Computed values

According to r2SCAN, against HSE06's band edges, a missing O atom (VO) in monoclinic Mg$_{2}$TiO$_{4}$ (space group P2/c) has an O vacancy donor level below the CBM of 0.97 eV and a trap depth of the deepest defect level, relative to the nearest band edge of 1.30 eV.